[r2SCAN+rVV10] C6H4BF3O2 in P21/c: formation energy = -0.86 eV per atom
[r2SCAN] InHf3B in Pm-3m: formation energy = -0.45 eV per atom
[r2SCAN] CaPd2Ag in P4/mmm: formation energy = -0.50 eV per atom
[r2SCAN] ordered Mg1.5Zn2.5Ag in P-1: formation energy = -0.12 eV per atom
[r2SCAN] Y6AgS4 in Cmcm: formation energy = -1.74 eV per atom
[r2SCAN] Ir2La4Ca in Ima2: formation energy = -0.48 eV per atom
[r2SCAN] BaAg5Al7 in Imm2: formation energy = -0.13 eV per atom
[r2SCAN] ZnBeS2 in I-42d: formation energy = -1.09 eV per atom